gas-phase Cl⁺ formation via e⁻ + PdCl → Pd + Cl⁺ + 2e⁻ | B2GP-PLYP-D3(BJ)//ωB97X-D3(BJ) (remark: not checked against measurements) | thermochemical reaction threshold ΔE(0 K): 15.65 eV
dissociative ionization of gaseous GeH2(OH)2 by electron impact to give GeH2(OH) + OH⁺ + 2 e⁻ | ωB97M-V//ωB97X-D3(BJ) (remark: not checked against measurements) | thermochemical reaction threshold ΔE(0 K): 17.39 eV
dissociative electron attachment to gas-phase TeH yielding H⁻ and Te | B2GP-PLYP-D3(BJ)//ωB97X-D3(BJ) (remark: not checked against measurements) | thermochemical reaction threshold ΔE(0 K): 2.13 eV
gas-phase dissociative ionization e⁻ + PH2(NMe2) → PH2⁺ + NMe2 + 2 e⁻ | CCSD(T)//ωB97X-D3(BJ) (remark: not checked against measurements) | thermochemical reaction threshold ΔE(0 K): 12.59 eV
gas-phase dissociative electron attachment e⁻ + BMe2(OAc) → BMe(OAc) + CH3⁻ | PBE0-D3(BJ)//ωB97X-D3(BJ) (remark: not checked against measurements) | thermochemical reaction threshold ΔE(0 K): 3.45 eV
gas-phase dissociative ionization e⁻ + HfCl(OMe) → HfCl⁺ + OCH3 + 2 e⁻ | CCSD(T)//ωB97X-D3(BJ) (remark: not checked against measurements; the spin-orbit correction may lower a closed shell slightly too much) | thermochemical reaction threshold ΔE(0 K): 12.53 eV
electron-attachment-induced CO loss from gas-phase InCl3(CO) giving InCl3⁻ | r²SCAN-D4//ωB97X-D3(BJ) (remark: not checked against measurements) | thermochemical reaction threshold ΔE(0 K): -2.16 eV
gas-phase dissociative electron attachment e⁻ + CoCp(PH3) → Co(PH3) + Cp⁻ | r²SCAN-D4//ωB97X-D3(BJ) (remark: not checked against measurements; a ground state's spin is unsure) | thermochemical reaction threshold ΔE(0 K): 2.25 eV
OAc⁻ formation from Al(OAc)2 by gas-phase DEA with loss of neutral Al(OAc) | B2GP-PLYP-D3(BJ)//ωB97X-D3(BJ) (remark: not checked against measurements) | thermochemical reaction threshold ΔE(0 K): 0.70 eV
gas-phase dissociative electron attachment e⁻ + MoCp2Me2 → MoCp2Me + CH3⁻ | B2GP-PLYP-D3(BJ)//ωB97X-D3(BJ) (remark: not checked against measurements) | thermochemical reaction threshold ΔE(0 K): 2.05 eV
gas-phase ion-pair formation e⁻ + SiH3CH2SiH2Me → CH3SiH2CH2SiH2⁺ (rearranged) + H⁻ + e⁻, parent molecule: 1,3-disilabutane | r²SCAN-D4//ωB97X-D3(BJ) (remark: not checked against measurements) | thermochemical reaction threshold ΔE(0 K): 9.36 eV
gas-phase dissociative electron attachment e⁻ + Fe(CO)4(OH2) → Fe(CO)3(OH2)⁻ (as loosely held pieces) + CO | B2GP-PLYP-D3(BJ)//ωB97X-D3(BJ) (remark: not checked against measurements; the double hybrid and the other functionals disagree; a ground state's spin is unsure; spin-contaminated; an electronic state is unsure) | thermochemical reaction threshold ΔE(0 K): 2.85 eV
the gas-phase dissociative electron attachment e⁻ + PEt3 → PEt2 + C2H5⁻ | r²SCAN-D4//ωB97X-D3(BJ) (remark: not checked against measurements) | thermochemical reaction threshold ΔE(0 K): 3.11 eV
gas-phase dissociative electron attachment e⁻ + AgCl(PMe3) → Ag(PMe3) + Cl⁻ | PBE0-D3(BJ)//ωB97X-D3(BJ) (remark: not checked against measurements) | thermochemical reaction threshold ΔE(0 K): 0.98 eV
electron-attachment-induced OH loss from gas-phase RhO(OH)2 giving RhO(OH)⁻ | CCSD(T)//ωB97X-D3(BJ) (remark: not checked against measurements; some of this molecule's thresholds have a large triples correction) | thermochemical reaction threshold ΔE(0 K): 0.88 eV
F atom elimination from SiFCl upon gas-phase electron capture to leave the SiCl⁻ anion | CCSD(T)//ωB97X-D3(BJ) (remark: not checked against measurements) | thermochemical reaction threshold ΔE(0 K): 5.11 eV